## Fe7 Ga1 (No. 139)
DFT (r2SCAN) results
Vzz at the Ga nucleus: 0.73 ×10²¹ V/m²
gallium electric field gradient (EFG) asymmetry parameter: 0.00
Ga quadrupolar coupling magnitude: 3.03 MHz
highest NQR transition frequency for Ga: 1.52 MHz

## wurtz-stannite Ag2CdSiS4
DFT (r2SCAN) results
Vzz at the Ag nucleus: 4.90 ×10²¹ V/m²
silver electric field gradient (EFG) asymmetry parameter: 0.61
Vzz at the Cd nucleus: 2.82 ×10²¹ V/m²
cadmium electric field gradient (EFG) asymmetry parameter: 0.38
Vzz at the Si nucleus: 0.23 ×10²¹ V/m²
silicon electric field gradient (EFG) asymmetry parameter: 0.50

## NiCoP4O12 (C2/c)
r2SCAN+U results
Vzz at the Ni nucleus: -2.39 ×10²¹ V/m²
nickel electric field gradient (EFG) asymmetry parameter: 0.42
Ni quadrupolar coupling magnitude: 9.35 MHz
highest NQR transition frequency for Ni: 4.81 MHz
Vzz at the Co nucleus: 8.90 ×10²¹ V/m²
cobalt electric field gradient (EFG) asymmetry parameter: 0.36

## Rh2 Se3 (No. 167)
DFT (r2SCAN) results
Vzz at the Rh nucleus: 1.39 ×10²¹ V/m²
rhodium electric field gradient (EFG) asymmetry parameter: 0.00
Vzz at the Se nucleus: -11.6 ×10²¹ V/m²
selenium electric field gradient (EFG) asymmetry parameter: 0.28